DFT results

When Ba4BiSb (I4mm, #107) ((001) in-plane biaxial strain of -1%) is calculated with DFT-r2SCAN, the energy relative to the unstrained structure is 1.468 meV per atom and the half-trace of the in-plane stress tensor (compression negative) is -0.462 GPa.
When ReTcB4 (C2/m, #12) ((001) in-plane biaxial strain of +0.75%) is calculated with MACE-MPA-0 (machine-learned potential), the energy relative to the unstrained structure is 2.087 meV per atom and the half-trace of the in-plane stress tensor (compression negative) is 4.848 GPa.